First-principles data

Q: What does PBE give for Bi2MgSr2 in Ibam?
A: The density ρ is 5.65 g cm⁻³ and the cohesion energy is 2.72 eV atom⁻¹.

Task: estimate the r²SCAN result for TlMg(CO3)2 in R-3.
Answer: density ρ 5.10 g cm⁻³, energy above the lowest-energy combination of other phases 51 meV per atom and cohesion energy 5.27 eV atom⁻¹

Task: estimate the PBE result for B2 LuIr in Pm-3m.
Answer: density ρ 16.08 g cm⁻³, energy above the lowest-energy combination of other phases -74 meV per atom, cohesion energy 6.64 eV atom⁻¹ and N(EF) 0.36 per eV per atom

Task: estimate the vdW-DF3-opt2 result for RbKO in R-3m.
Answer: density ρ 3.33 g cm⁻³ and energy above the lowest-energy combination of other phases 4 meV per atom

Q: What does r²SCAN give for Mn5Ge3 in P63/mcm?
A: The density ρ is 7.30 g cm⁻³, the cohesion energy is 3.67 eV atom⁻¹ and the N(EF) is 0.412 per eV per atom.

Task: estimate the r²SCAN result for OsKO3 in P63/mmc.
Answer: density ρ 6.91 g cm⁻³, energy above the lowest-energy combination of other phases 15 meV per atom and cohesion energy 4.96 eV atom⁻¹

Q: What does r²SCAN give for Co2Mg3H12 in P-4m2?
A: The density ρ is 2.66 g cm⁻³, the energy above the lowest-energy combination of other phases is -45 meV per atom and the cohesion energy is 2.76 eV atom⁻¹.

Task: estimate the PBE result for zircon-type lutetium(III) phosphate in I41/amd.
Answer: density ρ 6.31 g cm⁻³, energy above the lowest-energy combination of other phases -138 meV per atom and cohesion energy 6.32 eV atom⁻¹
When LuPO4 (I41/amd) is measured, the density is 6.53 g/cm³.

Q: What does r²SCAN give for CuCoMn2Sb2 in P4/nmm?
A: The density ρ is 7.59 g cm⁻³, the energy above the lowest-energy combination of other phases is 45 meV per atom, the cohesion energy is 3.49 eV atom⁻¹ and the N(EF) is 0.26 per eV per atom.

Q: What does r²SCAN give for Ni2YbH6 in C2/m?
A: The density ρ is 7.22 g cm⁻³, the cohesion energy is 3.14 eV atom⁻¹ and the N(EF) is 0.536 per eV per atom.

Q: What does PBE give for CuIrLaGe2 in P4/nmm?
A: The density ρ is 9.42 g cm⁻³, the cohesion energy is 5.17 eV atom⁻¹ and the N(EF) is 0.51 per eV per atom.

Task: estimate the r²SCAN result for thallium(III) oxide fluoride in Pbcm.
Answer: density ρ 9.49 g cm⁻³, energy above the lowest-energy combination of other phases 46 meV per atom and cohesion energy 3.28 eV atom⁻¹
Measurements on TlOF (cubic, I213) find a density of 9.9 g/cm³.

Task: estimate the r²SCAN result for Ac2Mn3O9 in P-3m1.
Answer: density ρ 7.62 g cm⁻³ and cohesion energy 5.62 eV atom⁻¹

Task: estimate the r²SCAN result for IrK2Rb2O4 in C2/m.
Answer: density ρ 4.67 g cm⁻³, energy above the lowest-energy combination of other phases -2 meV per atom and cohesion energy 3.78 eV atom⁻¹

Q: What does PBE give for Fe2ErB2 in I4/mmm?
A: The density ρ is 8.34 g cm⁻³, the energy above the lowest-energy combination of other phases is 0 meV per atom and the N(EF) is 0.54 per eV per atom.

Task: estimate the r²SCAN result for Sc2Au2In in P4/mbm.
Answer: density ρ 9.83 g cm⁻³, energy above the lowest-energy combination of other phases -30 meV per atom, cohesion energy 4.28 eV atom⁻¹ and N(EF) 0.46 per eV per atom

Task: estimate the r²SCAN result for Ni2La2I in C2/m.
Answer: density ρ 6.55 g cm⁻³, energy above the lowest-energy combination of other phases -68 meV per atom, cohesion energy 4.47 eV atom⁻¹ and N(EF) 0.53 per eV per atom

Q: What does r²SCAN give for CaFeSi2O6 in C2/c?
A: The density ρ is 3.67 g cm⁻³ and the cohesion energy is 6.11 eV atom⁻¹.
As measured, it has a density of 3.53 g/cm³ (hedenbergite).

Task: estimate the r²SCAN+rVV10 result for silver zinc iodide in I-4.
Answer: density ρ 5.45 g cm⁻³, energy above the lowest-energy combination of other phases 3 meV per atom and cohesion energy 2.41 eV atom⁻¹

Task: estimate the PBE result for Rb2LiLuF6 in Fm-3m.
Answer: density ρ 4.80 g cm⁻³, energy above the lowest-energy combination of other phases -7 meV per atom and cohesion energy 4.74 eV atom⁻¹

Task: estimate the r²SCAN result for Sc2MnIr5B2 in P4/mbm.
Answer: density ρ 13.97 g cm⁻³, energy above the lowest-energy combination of other phases -47 meV per atom, cohesion energy 6.79 eV atom⁻¹ and N(EF) 0.28 per eV per atom

Task: estimate the r²SCAN result for Nb2UO8 in Cmm2.
Answer: density ρ 5.36 g cm⁻³, energy above the lowest-energy combination of other phases 44 meV per atom and cohesion energy 6.70 eV atom⁻¹

Task: estimate the r²SCAN+rVV10 result for Zn2Ca2P2Te in P63/mmc.
Answer: density ρ 4.28 g cm⁻³, energy above the lowest-energy combination of other phases 50 meV per atom and cohesion energy 3.59 eV atom⁻¹

Q: What does PBE give for ZnMg2Gd6 in P-62m?
A: The density ρ is 6.67 g cm⁻³, the energy above the lowest-energy combination of other phases is 62 meV per atom, the cohesion energy is 2.97 eV atom⁻¹ and the N(EF) is 1.39 per eV per atom.